NiLuP(110) slab [F$\bar{4}$3m], 6.1 Å slab
functional: GGA-PBEsol
γ$_{surf}$: 1.71 J m-2

Ga6Te3Se2S, sheet
functional: GGA-PBE
remark: doubtful
ionization potential (IP): 5.58 eV

Co$_{2}$Ti$_{3}$Si$_{3}$ [Cmcm]
functional: RPBE
DOS within ~0.4 eV of E$_{F}$: 0.808 states/eV per atom

NiPtGe$_{2}$(010) slab [Pmc2$_{1}$], 6.1 Å slab
functional: SevenNet-0 (machine-learned potential)
γ$_{surf}$: 1.20 J m-2